r2SCAN+rVV10 with HSE06 band edges gives Ta at the Mo position in 3R-MoS₂ (space group R3m, no. 160) (remark: this method missed its lab check) a most positive stable charge state of 0.00 e and a lowest thermodynamically stable charge state of -1 e. ωB97M-V//PBE0-D3(BJ) gives the gas-phase reaction Hf(CH2SiMe3)Cl3 → HfCl3 + CH2SiMe3 (remark: not checked against measurements) a reaction enthalpy for bond cleavage at 298 K of 339.8 kJ mol⁻¹, a ΔG (298 K, 1 bar) of 282 kJ mol⁻¹, a ΔG (500 K, 1 bar) of 242 kJ mol⁻¹ and a ΔG (700 K, 1 bar) of 202 kJ mol⁻¹. rev-vdW-DF2 gives the reaction CH3CO* → CH3C* + O* on Ru/Si-terminated CsCl-type RuSi(110) a C–O distance in the transition state, breaking bond of 1.81 Å, an abs(ν_imag) at the TS, rigid slab of 491 cm^-1, a q_Bader(ads) at the TS of -1.77 e and a zero-point energy correction to the forward activation energy of -0.06 eV. a collision-limit estimate on ωB97M(2)//PBE0-D3(BJ) gives the gas-phase reaction ZrI3 → ZrI2 + I (remark: not checked against measurements; a ground state's spin is unsure) a log10 of an upper bound on the high-pressure rate constant in s⁻¹ at 200 °C of -23.0, a log10 of an upper bound on the high-pressure rate constant in s⁻¹ at 300 °C of -16.0 and a log10 of an upper bound on the high-pressure rate constant in s⁻¹ at 400 °C of -11.1. PBEsol predicts that Ag (space group Fm-3m) (in tension along [110], other stresses relaxed) (remark: the same calculation in r2SCAN missed its lab check) has an ideal tensile strength σ_ideal at the first Cauchy stress maximum of 3.23 GPa. r2SCAN+rVV10 gives a free-standing (111) film of 5 cation layers cut from non-polar orthorhombic (Pbcn) ZrO2 (indexed on a 5.0 × 5.6 × 5.2 Å cell, with 2 × (O replaced by NH) on each face per 48 Å² cell) (remark: not checked against measurements; the Pbcn crystal isn't quite a minimum; it may have no barrier to the lower form; only metastable) an average bond distance in metal layer 1 counting inward from the surface (mean of top and bottom) of 2.087 Å, an average bond distance in metal layer 2 counting inward from the surface (mean of top and bottom) of 2.104 Å and an average bond distance in metal layer 3 counting inward from the surface (mean of top and bottom) of 2.099 Å. scalar-relativistic r2SCAN predicts that an isolated pair of neutral Be and Pb atoms (lowest electronic state found, positive if the Pb end is positive) has a dipole moment function μ(R) at R = 0.15 Å of 0.08 D, a dipole moment function μ(R) at R = 0.2 Å of 0.00 D, a dipole moment function μ(R) at R = 0.25 Å of -0.19 D, a dipole moment function μ(R) at R = 0.3 Å of -0.37 D, a dipole moment function μ(R) at R = 0.35 Å of -0.36 D and a dipole moment function μ(R) at R = 0.4 Å of -0.28 D. ωB97X-D3(BJ) gives the gas-phase reaction SiCl(CH3)3 + Si(OSiH3)3 → Si(CH3)3 + SiCl(OSiH3)3 (second reactant: a molecular model of an E′ centre, which is a threefold Si with an unpaired electron; surface modeled: silica) a ΔrS(298 K, 1 bar) of -1.5 J/(mol K) and a reaction zero-point energy change ΔE_ZPE of 0.4 kJ mol⁻¹. transition-state theory on PBE0-D3(BJ) predicts that the gas-phase reaction MoCpMe(CO)3 + NH3 → MoCp(NH2)(CO)3 + CH4 (remark: not checked against measurements; the barrier from the reactants' complex may be much higher) has a base-10 logarithm of the per-molecule reaction rate in s⁻¹ at 200 °C and p(co-reactant) = 100 Pa of -21.5, a base-10 logarithm of the per-molecule reaction rate in s⁻¹ at 300 °C and p(co-reactant) = 100 Pa of -17.2 and a base-10 logarithm of the per-molecule reaction rate in s⁻¹ at 400 °C and p(co-reactant) = 100 Pa of -14.2. r2SCAN+rVV10 gives a full inhibitor layer of acetylacetone (enol) (bound by Hacac → C5H7O2* + ½ H2) on Co(0001) (clean surface) (A = 1.47 nm², θ = 2.7 molecules nm⁻²) a surface work function of 3.16 eV. r²SCAN gives an O atom (neighbours Ga at 1.85 Å (which has 4 O), Ga at 1.90 Å (3 O), Ga at 1.93 Å (4 O); 2.2 Å from the defect) at an O vacancy (charge 0; the missing O was bonded to 4 Ga; nearest metals Ga at 1.8 Å, Ga at 2.1 Å, Ga at 2.3 Å, Ga at 2.3 Å and Ga at 3.2 Å) in amorphous In-Ga oxide (In:Ga = 1:2) (remark: not checked against measurements; a learned potential made the glass; with the core hole its sign may differ) an initial-state contribution to the O 1s binding energy shift from the average over O atoms in the defect-free film of 0.53 eV and an initial-state ΔBE(O 1s) vs. the same atom without the defect of 0.70 eV. RPBE//rev-vdW-DF2 predicts that the elementary step SiHBr₃* + * → SiHBr₂* + Br* on tetragonal WSi₂(112) with Si termination has a transition-state energy relative to the gas-phase reactant of 0.77 eV. LAK on r2SCAN geometries predicts that an In atom (bonded to 4 O at 2.01 to 2.07 Å) in low-density amorphous InGaZnO₄ (4.75 g/cm³) (pristine structure from quench run 2) (remark: such values missed their lab check, which had only other elements; a learned potential made the glass) has a ¹¹⁵In quadrupole coupling C_Q (eQV_zz/h) of 253 MHz. ωB97X-D3(BJ) gives gaseous CH3Br (name: bromomethane) a Hirshfeld atomic charge of C of -0.10 e, a Hirshfeld charge per H atom of 0.06 e and a Hirshfeld atomic charge of Br of -0.07 e. HSE06-D3(BJ)//r2SCAN+rVV10 gives the etch step (*Si)2(*SiH)SnF + HF(g) + H2O(g) → (*Si)2SnF2 + *SiH2 + H2O(g) (HF breaking the Sn-Si dimer bond, with H2O as the proton's relay; Sn in place of the reacting Si atom) on H-Si(100) surface (2×1, 1 H on each dimer atom) (1.18 nm² slab model) (remark: its k-points omit Γ, so the gap may be too wide) a slab LUMO energy vs. vacuum after reaction, with any gas-phase product removed of -3.88 eV. PBE0-D3(BJ)//ωB97X-D3(BJ) gives the gas-phase dissociation SiH2Me → SiH2 + CH3 (remark: not checked against measurements) a bond dissociation energy (BDE) at 0 K of 2.93 eV. transition-state theory on rev-vdW-DF2//r2SCAN+rVV10 (no better than guessing on published processes) gives the initial uptake of MoCl5 with no inhibitor on bare Pt(111) versus amorphous SiO2 with 4.1 OH per nm² (precursor at 10 Pa) (remark: this method missed its lab check on sticking probabilities; first steps on ideal surfaces, not a film's selectivity; one patch of a glass that a learned potential made; the limits are for a further step that takes 1 s or no time; the slab has a lower form; this approach missed its lab check on selectivity; uptake on Pt(111) may be too high; uptake on SiO2 may be too low) a lower bound on log10 of the ratio of uptake rates, Pt(111) to SiO₂, at 550 °C of 0.3 and an upper limit of the common logarithm of the uptake rate on Pt(111) divided by that on SiO₂, 550 °C of 2.8. rev-vdW-DF2 on r2SCAN+rVV10 geometries gives one Sn atom on free-standing graphene with a Stone-Wales defect (remark: not checked against measurements) an activation energy for penetration of the sheet from the site where it lands of 6.50 eV. HSE06 gives a pair made of B at the Ge position and a Si vacancy defect in zinc-blende Si₀.₅Ge₀.₅ (ordered alloy, lowest-energy configuration for each charge state) (remark: the spin is unsure; not checked against measurements) a (0/-) acceptor level above the valence band of 0.44 eV, a ∂(ε(0/-1) − E_VBM)/∂P of -2 meV/GPa and a pressure coefficient of the depth of the (0/-1) charge transition level below the conduction band edge of -16 meV/GPa. ωB97M-V//ωB97X-D3(BJ) gives the dissociation of rearranged IrS₂⁺ into IrS and S⁺ in the gas phase (remark: not checked against measurements; unsure, as CCSD(T) disagrees; a ground state's spin is unsure; spin-contaminated) an energy of dissociation at 0 K of 5.70 eV. optB86b-vdW gives a 3-layer stack of MoSi2N4 in AbBcBbA BaAcAaB AbBcBbA stacking (site letters run upward through the stack, cations lowercase and anions uppercase) (remark: not checked against measurements) an electrostatic potential offset of layer 2 relative to layer 1 (averaged over each layer's atoms, layers labelled from the bottom) of 5.2 mV and an electrostatic potential offset of layer 3 relative to layer 2 (averaged over each layer's atoms, layers labelled from the bottom) of -5.2 mV. r2SCAN on r2SCAN+rVV10 geometries gives a free-standing (001) film of 6 cation layers cut from antipolar orthorhombic (Pbca) HfO2 (indexed on a 10.0 × 5.2 × 5.0 Å cell, in-plane lattice relaxed, with areas as cut, bare) (remark: not checked against measurements) a surface energy γ (mean of both faces) of 1.92 J m-2, an E − E(bulk monoclinic P21/c) of 563.2 meV per cation, an E_rel of the parent crystal (reference: bulk monoclinic P21/c) of 44.1 meV per cation and a magnitude of the vacuum potential step across the slab of 0.00 eV. r2SCAN on HSE06 geometries predicts that Al at the Si position in sinoite (Si₂N₂O) (net charge +1, spin quantum number 1, approx. C1 local symmetry) has a net unpaired spin on all aluminum atoms combined of -0.01 electrons, a net unpaired spin on all nitrogen atoms combined of 1.84 electrons, a net unpaired spin on all oxygen atoms combined of 0.21 electrons and a net unpaired spin on all silicon atoms combined of -0.03 electrons. r2SCAN ΔSCF predicts that an O atom (neighbours In at 2.09 Å (which has 4 O), In at 2.12 Å (5 O), In at 2.20 Å (7 O), In at 2.54 Å (5 O); 2.68 Å from the defect) at interstitial H (charge -1; as H on metal; nearest metals In at 1.9 Å, In at 1.9 Å, In at 2.7 Å, In at 2.7 Å and In at 3.4 Å) in In₂O₃ with an amorphous structure (remark: not checked against measurements; a learned potential made the glass; usually not the lowest form at this charge; includes a lasting rearrangement of the glass; without the cell's charged background, about 0.2 eV higher per unit of positive charge) has a ΔEB(O 1s) with respect to the pristine-film O average of -0.03 eV. r2SCAN ΔSCF on r2SCAN+rVV10 geometries predicts that an O atom (bonded to Ru, and to 3 W of the surface; one of 3 alike) of intact adsorbed RuO4 on bare W(110) slab (adsorption density 0.88 nm⁻²) (remark: its lab check passed, but had no case like this; partly dissociated, with a bond stretched by over 18%; at best metastable, as a reacted form is lower) has an EB(O 1s) (EF = 0, calibrated to one experimental line) of 531.14 eV. r2SCAN-D4//ωB97X-D3(BJ) gives the gas-phase ion-pair formation e⁻ + HfCl2(NEtMe) → HfCl2⁻ + NEtMe⁺ (rearranged) + e⁻ (remark: not checked against measurements) a thermochemical onset at 0 K of 8.26 eV. optB88-vdW//r2SCAN+rVV10 predicts that the reaction [C4H10O3P]H* + HfCp(NMe2)3 → [C4H10O3P]Hf(C5H5)(NMe2)2* + HNMe2 (HfCp(NMe2)3 = (cyclopentadienyl)tris(dimethylamido)hafnium) at a full inhibitor layer of butylphosphonic acid (bound by BuPO3H2 → PC4H10O3* + ½ H2; 5.7 per nm²) on Ru(0001) (clean surface) (slab cell with a surface area of 1.57 nm²) (remark: not checked against measurements; from a constrained structure, not a true saddle; its electronic state is in doubt; the reference layer relaxed to a lower form) has an apparent activation energy relative to the separated reactants of 5.37 eV and an activation energy from the adsorbed state of 6.25 eV. PBEsol predicts that the RuO₂(110)-supported Co_6 cluster (bare support) (lowest-energy structure found, unreacted with the surface) (remark: the same calculation in r2SCAN+rVV10 missed its lab check; the slab's magnetism may be an artefact) has an average adatom–adatom binding energy per atom of the cluster, isolated-adatom reference (positive = attractive) of 0.70 eV, a binding energy of one atom to the rest of the adsorbed cluster, relative to an isolated adatom (positive if bound) of 0.57 eV, an energy per atom relative to the bulk metal of 1.09 eV and a binding energy per atom relative to free atoms (positive = bound) of 4.73 eV. r2SCAN ΔSCF predicts that a pair made of antisite C on the Si sublattice and O at the C position in 4H-SiC (4H polytype, charge +2, on the Si site with 4 C at 1.88 to 1.89 Å and the C site with 4 Si at 1.88 to 1.90 Å, atom: O with 3 Si at 1.84 Å, part of the defect) (remark: such values missed their lab check) has an O 1s XPS chemical shift vs. O on the C site (q = +2) of -0.42 eV, an initial-state O 1s binding-energy shift with respect to the O_C defect with charge +2 of -0.96 eV and a final-state contribution to the O 1s core-level shift relative to O on the C site in charge state +2 of 0.54 eV. optB88-vdW//rev-vdW-DF2 predicts that the loss of one O atom from adsorbed MoOCl₄ to the Mo(110) surface, leaving MoCl₄* and O*, at a hydrogen precoverage of 5.3 atoms per nm² (lateral cell area: 1.12 nm²) (remark: the same calculation in rev-vdW-DF2 missed its lab check on clean surfaces' barriers; an adsorbed state may be short-lived; it may split as it lands; the saddle has no imaginary mode on a rigid slab; the top lies below the separated reactants or products) has an ETS − EIS, with the adsorbed reactant as initial state of -0.02 eV. a collision-limit estimate on PBE0-D3(BJ) gives the gas-phase reaction ReF3 → ReF2 + F (remark: not checked against measurements) a log10 of an upper bound on the high-pressure rate constant in s⁻¹ at 200 °C of -29.7, a log10 of an upper bound on the high-pressure rate constant in s⁻¹ at 300 °C of -21.6 and a log10 of an upper bound on the high-pressure rate constant in s⁻¹ at 400 °C of -15.9. r2SCAN with HSE06 band edges + a polaron self-interaction correction gives interstitial Si in B-Ta₂O₅ (growth conditions chosen to minimise the dopant's formation energy, Si chemical potential -0.85 eV referenced to the element) (remark: a lower state may be missing; not checked against measurements) an E_f(q = +3, EF = E_VBM) of -9.44 eV.